DFT results

## 5-atom Mo cluster on the bare NiAl(110) surface, lowest-energy geometry found, no chemical reaction with the support
RPBE results
remark: the same calculation in r2SCAN+rVV10 missed its lab check; rests on an intact structure that is metastable against reacting with the surface
E_3 + E_2 − E_N (adsorbed clusters, N the total number of atoms): 1.45 eV

## α-cristobalite SiO2(101) with 4.9 single silanols per nm², etch step (*NH)(*O)2SiF + H(g) → (*O)2SiHF + *NH• (H• breaking the Si-N back bond, from the Si side; NH in place of one of the site's O neighbours), 1.63 nm² cell
r2SCAN+rVV10 results
remark: not checked against measurements
energy of adsorption before the reaction step (negative if bound): -0.08 eV

## C (No. 227), interstitial H paired with a substitutional Mg atom, charge -1, atom: Mg with 1 H at 1.56 Å and 10 C at 1.78 to 2.51 Å, part of the defect
r2SCAN ΔSCF results
remark: such values missed their lab check, which had only other elements; the frozen core may make Mg's shifts 10 to 20% too large
Mg 2p XPS chemical shift vs. Mg on the C site (q = -2): 2.61 eV
initial-state contribution to the Mg 2p core-level shift relative to substitutional Mg on the C site in charge state -2: 2.49 eV
final-state contribution to the Mg 2p core-level shift relative to Mg on the C site in charge state -2: 0.12 eV

## pristine (001) facet of monoclinic-phase WO3, ordered monolayer of the carboxylic acid C9H18O2 (R-COOH → RCOO* + H*, R = octyl, H* on a surface anion), surface density 1.84 molecules per nm², 1 in each cell
rev-vdW-DF2 results
remark: this kind of calculation missed its lab check; such changes were mostly too negative; protons moved, so the layer isn't quite the equation's product
WF shift vs. uncoated substrate (flat-band vacuum-level step): -1.28 eV